r²SCAN on r²SCAN+rVV10 geometries run on M-phase (P21/c) Hf0.5Zr0.5O2 (100) film with 6 layers of metal ions and vacuum on both sides, alternating Hf/Zr layers, coverage of 1 NH3 per 27 Å² surface cell on each side (remark: not checked against measurements; sensitive to the arrangement of H) finished: abs(E_vac(top face) − E_vac(bottom face)) = 0.00 eV
rev-vdW-DF2 run on CH2CHC/Ir(211) adsorption system finished: net charge of the adsorbed species by Bader analysis = -0.40 e, adsorption-induced work function change at a coverage of one adsorbate per 1.09 nm² = -0.39 eV, highest harmonic vibrational frequency of the adsorbate = 3025 cm^-1
r²SCAN on r²SCAN+rVV10 geometries run on SiOCN glass (H atomic fraction 11%, model stoichiometry Si40O40N18C10H14), reaction Si-N + H2 → Si-H + H-N of one molecule with one Si-N bond, for one 1.75 Å Si–N linkage singled out for a low-lying reaction product, its attacked Si joined to 2 O and 2 N and its outgoing N bridging 3 Si at 125° and 126° to the linkage (remark: not checked against measurements; the glass is a bond-switching model) finished: pre-reaction complex (PRC) formation energy from the free gas molecule and the empty glass host = -0.05 eV
r²SCAN+rVV10 run on Sr-Zr co-doped wurtzite AlN with 25% Sr and 25% Zr on the cation sites, no applied stress, one SQS realization with cell contents Al24Sr12Zr12N48 finished: √(C33^D/ρ) = 6.18 km/s
PBE0-D3(BJ)//ωB97X-D3(BJ) run on Cl⁻ + Hf(SiH3)Cl2⁺ ion-pair channel of gas-phase Hf(SiH3)Cl3 under electron impact (remark: not checked against measurements) finished: thermodynamic threshold energy at 0 K = 9.15 eV
LAK on r²SCAN geometries run on amorphous InGaZnO4 of low density (5.24 g/cm³), O atom (bonded to 1 In and 3 Zn; 2.88 Å from the defect) at interstitial H (charge -1; as H on metal; nearest metals Zn at 1.6 Å, Zn at 1.7 Å, In at 3.3 Å, Zn at 3.4 Å and Zn at 3.4 Å) (remark: such values missed their lab check; a learned potential made the glass; usually not the lowest form at this charge) finished: ¹⁷O quadrupole coupling C_Q (eQV_zz/h) = 3.05 MHz
DFT (r2SCAN) run on Cu (space group Fm-3m), (111) cleavage through a layer of interstitial H, hydrogen sheet concentration 6.03/nm², equivalent to 1 in every 3 primitive planar cells, neutral supercell, split at an interlayer distance of 2.06 Å (remark: not checked against measurements) finished: change in work of separation per H solute atom vs. the undoped crystal, without surface relaxation = -0.66 eV, σ_max of the rigid traction–separation curve = 19.3 GPa, relative change in cohesive strength (peak traction) vs. the pure crystal = -12.8 %
HSE06 on r²SCAN geometries run on a-InGaO (In:Ga = 1:2), O atom (bonded to 1 In and 3 Ga; 2.87 Å from the defect) at interstitial H (charge -1; as H on metal; nearest metals In at 1.9 Å, In at 1.9 Å, Ga at 2.7 Å, Ga at 2.8 Å and Ga at 3.3 Å) (remark: such values missed their lab check; a learned potential made the glass; usually not the lowest form at this charge) finished: ¹⁷O quadrupole coupling C_Q (eQV_zz/h) = 3.55 MHz
DFT (r2SCAN) run on ceria (CeO2) (space group Fm-3m), Mg at the Ce position (remark: the spin is unsure; this charge state isn't settled) finished: local magnetic moment on the Mg atom in charge state +3, within its PAW sphere = 0.00 μ_B, local magnetic moment on the Mg atom in charge state +1, within its PAW sphere = 0.00 μ_B
PBEsol on r²SCAN+rVV10 geometries run on isolated slab with 8 metal-atom layers built from bulk ferroelectric Pca21 HfO2 in the (101) orientation, polar along c, 1 O removed from each face per 36 Å² cell and 2 Cl added per O removed, polarity labels refer to the as-cut slab (remark: not checked against measurements) finished: total energy of the corresponding bulk phase relative to the bulk m-phase (P21/c) = 60.0 meV per cation
r²SCAN+rVV10 run on acetone adsorbed on amorphous SiO2 with 4.1 OH per nm², intact molecule, surface coverage 0.69 nm^-2 (remark: one small patch, and a learned potential made the glass; the surface is metastable, as it has a lower form; at best metastable, as a reacted form is lower in r2SCAN+rVV10) finished: net charge of the adsorbed species by Bader partitioning = 0.07 e, change in vacuum level on adsorption = 0.07 eV
RPBE on r²SCAN+rVV10 geometries run on one Zn atom on a free-standing octahedral (1T) PtSe2 monolayer missing one Se atom from its upper face (remark: not checked against measurements; assumes that the spin changes freely) finished: Eb(top→bottom) through the sheet, referenced to the landing site = 1.19 eV, energy barrier for penetration through the sheet from below, measured from the landing site = 0.69 eV